Calculations on CaLaZn in Cm, monoclinic with r²SCAN+SOC yield an average DOS within approximately ±0.4 eV of the Fermi level of 0.913 states/eV per atom.
With rSCAN, we obtain for Ti<sub>3</sub>TeSe in Cmcm, orthorhombic an average DOS within approximately ±0.4 eV of the Fermi level of 0.664 states/eV per atom.